Q: What does r2SCAN give for NbTaBi2O8 [#3]?
A: The average distance between Nb and its 6 nearest neighbours is 2.016 Å and the average distance between Ta and its 6 nearest neighbours is 2.009 Å.

Task: estimate the r2SCAN+D3(BJ) result for Sn2NbHfS4Se4 [#2].
Answer: average distance between Nb and its 6 nearest neighbours 2.565 Å